DFT results

A neutral Te antisite on the In site (Te_In) (site 1 of 4) in ordered InTe0.5Se0.25S0.25 (P3m1) (supercell size: 32 atoms) was studied in PBE+D3(BJ), where its mean radial displacement of the defect's first coordination shell (positive outward) equals 0.145 Å and its maximum atomic displacement in the host lattice equals 0.371 Å. Within r2SCAN, a neutral Ga antisite on the Lu site (Ga_Lu) in ordered LuAl0.5Ga0.5B4 (Amm2) (supercell size: 24 atoms) is found to have a mean radial displacement of the defect's first coordination shell (positive outward) of 0.005 Å and a maximum atomic displacement in the host lattice of 0.156 Å. A neutral C-site vacancy (V_C) (site 3 of 5) in ZrHfAl4C5 (R3m) (supercell size: 33 atoms) was studied in PBEsol, where its mean radial displacement of the defect's first coordination shell (positive outward) equals 0.113 Å and its maximum atomic displacement in the host lattice equals 0.120 Å. A neutral Bi vacancy (4-fold site) in Lu2IrAgBi2 (R3m) (24-atom cell) was studied in PBE, where its mean radial displacement of the defect's first coordination shell (positive outward) equals -0.030 Å and its maximum atomic displacement in the host lattice equals 0.168 Å. A neutral Si-site vacancy (V_Si) (site 5 of 5) in NbSi5C6 (P3m1) (supercell size: 48 atoms) was studied in PBE, where its mean radial displacement of the defect's first coordination shell (positive outward) equals 0.188 Å and its maximum atomic displacement in the host lattice equals 0.216 Å. A neutral Rb-site vacancy (V_Rb) in NaCl-type RbBr (supercell size: 32 atoms) was studied in PBEsol, where its mean radial displacement of the defect's first coordination shell (positive outward) equals 0.122 Å and its maximum atomic displacement in the host lattice equals 0.122 Å. Within PBEsol, a neutral In-site vacancy (V_In) in ordered CuIn0.5Al0.5O2 (P-3m1) (supercell size: 32 atoms) is found to have a mean radial displacement of the defect's first coordination shell (positive outward) of 0.087 Å and a maximum atomic displacement in the host lattice of 0.203 Å. A neutral Mo antisite on the Ti site (Mo_Ti) in MoTiTe4 (P-6m2) ((0001)-oriented, in-plane biaxial strain of +1.5%, supercell size 24 atoms) was studied in rev-vdW-DF2, where its mean radial displacement of the defect's first coordination shell (positive outward) equals -0.018 Å and its maximum atomic displacement in the host lattice equals 0.019 Å.